Simulation summary

a calculation of effective masses (r2SCAN on HSE06's structure, without spin-orbit coupling) run on CaS2Sr (space group R-3m) finished: average effective mass of holes = 0.93 m_0, m*_DOS,e = 1.06 m_0, lightest principal electron mass = 0.43 m_0, largest principal value of the conduction-band effective mass tensor = 0.43 m_0, interband spacing to the next-higher band at the electron band edge = 2.99 eV, valence-band DOS effective mass = 1.39 m_0
r2SCAN+rVV10 run on F2OTi (space group Cmcm) finished: V/N = 12 A^3/atom
r2SCAN+rVV10 run on AuNa3Te2 (space group Ibam) finished: mass density = 4.70 g/cm3, E_coh per atom = 2.86 eV/atom
r2SCAN meta-GGA run on AuGeMg (space group Imm2), spin polarisation off finished: computed energy gap = 0.0 eV
r2SCAN meta-GGA run on FeIr3 (space group I4/mmm) finished: V/N = 14 A^3/atom
r2SCAN+rVV10 run on F8H4K2Pd (space group P-1) finished: ΔE_f = -2.0 eV/atom
r2SCAN meta-GGA run on AgBr2ClLi2 (space group P-3m1) finished: V/N = 21 A^3/atom
r2SCAN meta-GGA run on C2Nb3S2 (space group R-3m) finished: computed energy gap = 0.0 eV
Boltzmann equation in PET-MAD, on a structure that the potential relaxed and DFT didn't run on BaN3Re (space group R3m), temperature: 300, grain: 50 finished: coherence fraction κ_C/κ_L at 300 K (MLIP, BTE) = 2 %, Γ_4ph/Γ_total of heat-carrying modes (300 K, BTE, ML potential) = 5 %, phonon mean free path at which the normalized cumulative κ_L reaches 0.5 (BTE with an MLFF, T = 300 K) = 44.4 nm, direction-averaged κ_L for 50 nm grains at 300 K from the phonon BTE with an MLIP = 10.29 W/(m·K)
r2SCAN+rVV10 run on Ba3Th3Sb2As4 (space group P-3m1) finished: net magnetic moment μ = 0.0 Bohr magnetons per atom
r2SCAN meta-GGA run on PbYCuTe2Se (space group Cmcm) finished: mass density = 7.05 g/cm3, E_coh per atom = 3.95 eV/atom
HSE06 hybrid DFT run on Cl4ORbTa (space group P2/c) finished: computed energy gap = 4.2 eV